Within DFT (PBEsol), yttrium sesquioxide (Y2O3) [R3m, rhombohedral] (at 2 GPa) is found to have a H − H(R-3c) of 93.70 meV atom⁻¹.

Within MACE-MPA-0 (machine-learned potential), LiNbO3 [Cc] (at 12 GPa) is found to have a H − H(R-3c) of -44.18 meV atom⁻¹.